{"formula": "SrLa2Ta2N6", "sg": "I4/mmm", "xc": "r2SCAN", "bulk elastic modulus [GPa]": 141}
{"formula": "Zr5Au3", "sg": "P4/mmm", "xc": "r2SCAN", "bulk elastic modulus [GPa]": 129}